Computed values

| Compound | Space group | Theory | Remark | Energy of formation [eV per atom] |
|---|---|---|---|---|
| Sc2CSe | P6_3/mmc | r2SCAN+D3(BJ)-ATM+SOC | - | -1.46 |
| CoKSe2 | R3m | SCAN | doubtful: it includes the strain energy of another functional's geometry | -0.72 |
| GeBiSe3 | P-31m | r2SCAN+rVV10 | doubtful: it includes the strain energy of another functional's geometry | -0.38 |
| GaAl4Pt | P4/mmm | r2SCAN+rVV10 | - | -0.53 |
| CaScCuTe3 | P21/m | r²SCAN | - | -1.26 |
| AgScSe2 | R3m | optB88-vdW | doubtful: it includes the strain energy of another functional's geometry | -1.17 |
| In2AuPt | P-3m1 | GGA-PBEsol | - | -0.37 |
| ordered Ga1.5Al0.5NAs | Cm | LDA | doubtful: it includes the strain energy of another functional's geometry | -0.39 |
| Sr2Zn3Al4Si | P-4m2 | mBEEF | doubtful: it includes the strain energy of another functional's geometry | -0.26 |
| Cd4BeSe2Te3 | Cm | HSE | - | -0.63 |
| Al3MgSr2 | Cm | r2SCAN+SOC | doubtful: it includes the strain energy of another functional's geometry | -0.23 |
| SnNi6Hf | P-6m2 | SCAN+rVV10 | - | -0.29 |